compound & symmetry & case & functional & remark & result \\
\hline
H-terminated Si(110) (one H per top-layer Si atom) & - & reacted acetylacetone (enol) (turned into C5H9O2 (with H from the slab, on Si)), adsorbate coverage of 0.80 per nm² & r²SCAN on r²SCAN+rVV10 geometries & other products may be lower & shift of the vacuum level by the adsorbate (relative to the adsorbate-free surface) -0.26 eV \\
gas-phase dissociation 4-MeOC6H4NH2⁺ → C6H6N (SMILES Nc1cc[c]cc1) + OCH3⁺ (rearranged) & - & parent molecule: 4-methoxyaniline & ωB97M-V//ωB97X-D3(BJ) & not checked against measurements & dissociation energy at 0 K 4.53 eV \\
beta-Si3N4 & P63/m & substitutional iridium impurity at the silicon site, overall spin moment 0 μB when the defect charge is +1, 1 μB when it is 0 & HISS & such values missed their lab check & vertical emission energy if radiative (electron capture at charge +1) 3.86 eV; vertical photoionization energy (electron release from charge 0) 5.50 eV; vertical emission energy if radiative (hole capture at charge 0) 1.12 eV; vertical photoionization energy (hole release from charge +1) 2.77 eV \\
B-Ta2O5 & C2/c & chlorine interstitial defect & r²SCAN & - & distance from the Cl atom to its nearest neighbour, O (charge +1) 1.80 Å; distance from the Cl atom to its nearest neighbour, O (charge -1) 2.46 Å \\
gaseous RuF & - & name: ruthenium monofluoride & B2GP-PLYP-D3(BJ)//ωB97X-D3(BJ) & not checked against measurements; includes a large, rough spin-orbit shift & vertical ionization energy 8.31 eV; adiabatic ionization energy 8.21 eV; adiabatic electron affinity 1.32 eV \\
monoclinic HfO2 & P21/c & substitutional rhenium impurity at the hafnium site, overall spin moment 2 μB when the defect charge is -1, 3 μB when it is -2 & HISS & a lower electronic state was found; one charge is never the lowest (negative U); the spin is unsure; the carrier changes its orbital on the way; one vibration describes it poorly; from an extrapolated curve; such barriers missed their lab check, and real ones can be far lower & classical capture barrier from the configuration-coordinate curves (electron capture at charge -1) 1.09 eV; Marcus capture barrier (electron capture at charge -1) 0.48 eV \\
amorphous gallium-zinc oxide (5:1 Ga:Zn) & - & Ga atom (neighbours O at 1.85, 1.87, 1.88 and 1.89 Å; nearest metal Ga at 2.89 Å; 3.44 Å from the defect) at an O vacancy (charge +1; the missing O was bonded to 3 Ga; nearest metals Ga at 1.8 Å, Ga at 1.9 Å, Ga at 2.5 Å, Zn at 3.1 Å and Ga at 3.4 Å) & HSE06 on r²SCAN geometries & not checked against measurements; a learned potential made the glass; this method's Ga and In couplings were 30 to 70% too small in two measured radicals; the isotropic part lacks core polarization; this form is never the stable one in HSE06 & isotropic ⁶⁹Ga hyperfine coupling 84.0 MHz; principal ⁶⁹Ga hyperfine value (smallest in size) 81.0 MHz; principal ⁶⁹Ga hyperfine value (middle in size) 82.0 MHz; principal ⁶⁹Ga hyperfine value (largest in size) 88.0 MHz \\
wurtzite InN, 180° domain wall, (21-30) wall plane & - & kinked IDB*, kink spacing 2½ cells, migrating by kink motion, +4% biaxial strain perpendicular to the polar axis & LDA on r²SCAN+rVV10 geometries & not checked against measurements; one structure has almost no gap & wall energy 195.5 mJ/m²; barrier for the whole wall to move one step 84.4 mJ/m² \\
amorphous indium-zinc oxide (2:1 In:Zn) & - & In atom (bonded to 4 O and 1 H; to 5 O without the defect; 2.17 Å from the defect) at an O vacancy holding one H (charge +1; as H on metal; the missing O was bonded to 4 In; nearest metals In at 2.1 Å, In at 2.2 Å, In at 2.6 Å, In at 3.0 Å and In at 3.5 Å) & LAK on r²SCAN geometries & such values missed their lab check, which had only other elements; a learned potential made the glass & quadrupole coupling C_Q of ¹¹⁵In 147 MHz \\
InP & F-43m & fully relaxed (111)[-1-12] shear deformation & r²SCAN & past the first instability in r2SCAN & true shear stress (at 31.5% shear strain) 9.00 GPa; true shear stress (at 35% shear strain) 9.07 GPa; true shear stress (at 36.8% shear strain) 8.94 GPa; true shear stress (at 38.5% shear strain) 8.67 GPa \\
bare Mo(110) & - & reaction pyridine → C5H4N* + H* (by C-H scission), 1.12 nm² cell & r²SCAN+rVV10 & not checked against measurements & reaction energy (from the separated reactants to the adsorbed products) -3.29 eV \\
reaction Ni(iPr-amd)2* → Ni(CH3CH(CH3)NC(CH3)NC(CH3)CH3)(iPr-amd)* + H* on Al/Ni-terminated NiAl(110) precovered with 0.6 iPr-amd per nm² & - & 1.64 nm² cell, iPr-amd: N,N'-diisopropylacetamidinate & rev-vdW-DF2 & this method missed its lab check on clean surfaces' barriers & activation barrier from the adsorbed reactant 1.13 eV; energy of the transition state relative to the gas-phase reactant 0.03 eV \\